First-principles data

C$_{22}$H$_{12}$N$_{2}$O$_{2}$S [P-1], at 3 GPa by rev-vdW-DF2 (remark: doubtful) => mean electron mass 4.08 m_e
Sc2VPO8 [I-4m2], at 3 GPa by vdW-DF3-opt2 => mean electron mass 1.52 m_e
Hf$_{2}$Zr$_{2}$S$_{7}$Se [P3m1], +1% uniaxial strain along [0001] by rev-vdW-DF2 => mean electron mass 0.61 m_e
Mg$_{3}$Cd$_{3}$S$_{4}$Se$_{2}$ [P3m1], +3% biaxial strain in the (0001) plane, other dimensions held by DFT-PBEsol => mean electron mass 0.16 m_e